Simulation summary

We ran r2SCAN+rVV10 on the band of the antisymmetric deformation of CH3 bonded to N (11 modes per cell) at the reacting site after the step Hf-O-H* + Zr(NMe2)4 → Hf-O-Zr(NMe2)3* + HNMe2 (earlier: HfCl4 binds at O-H and loses Cl as HCl, then H2O replaces the grafted group's Cl with OH, releasing HCl (three times)) on α-cristobalite SiO2(101) surface with 4.9 single silanol groups per nm² (in-plane cell area of 1.6 nm²) (remark: not checked against measurements; the product may have lower forms) and found that its out-of-plane IR intensity per cell is 29 km/mol.